rev-vdW-DF2 predicts that HI coadsorbed with EtCp on Rh(111) (EtCp preadsorbed at 1.9 nm⁻²) (slab cell with a surface area of 1.57 nm²) has a shortest bond from adsorbate I to surface Rh of 2.66 Å and a I-H bond length within the adsorbate of 1.70 Å.